When interstitial hydrogen in amorphous indium tungsten oxide (In:W = 5:1) (charge -1, with H bonded to In at 1.74 Å, and 2.41 Å from the nearest O) is calculated with r2SCAN (remark: a learned potential made the glass; this method's wavenumbers just missed their lab check), the highest harmonic wavenumber of H is 1764 cm-1 and the Bader charge of H is -0.39 e.